Crystal, Symmetry, Method, Remark, k at 193 nm
lead zirconium fluoride PbZrF6, Cmme, r2SCAN, doubtful: two programs disagree under PBEsol, 0.258
Ge2SeTe, Cm, rev-vdW-DF2, -, 1.962
Lu2Ge2O5, P-3m1, rev-vdW-DF2, -, 1.486
CuSiPS, R3m, PBEsol, -, 2.351
Cu2CdSiSe4, I-42m, PBEsol, -, 2.068
YSeCl, Pmmn, rev-vdW-DF2, -, 1.513
Na2BeGeP2, P3m1, PBEsol, -, 2.405
strontium magnesium telluride SrMg2Te3, P-3m1, PBEsol, -, 2.329